(Li, Si)-codoped w-AlN with Li on 12.5% and Si on 25% of cation sites, σ = 0, single SQS configuration, Al30Si12Li6N48 by DFT (PBEsol) (remark: the same calculation in r2SCAN+rVV10 missed its lab check) → electromechanical coupling kt² 8.7 %
amorphous In-Ga-Zn oxide (In:Ga:Zn = 2:1:1), O atom (bonded to 1 In, 1 Ga and 1 Zn; 2.88 Å from the defect) at an O vacancy (charge 0; the missing O was bonded to 2 In and 1 Ga; nearest metals Ga at 1.6 Å, In at 1.7 Å, In at 2.2 Å, Zn at 3.8 Å and In at 3.9 Å) by HSE06 on r²SCAN geometries (remark: such values missed their lab check; a learned potential made the glass) → quadrupole coupling C_Q of ¹⁷O 4.71 MHz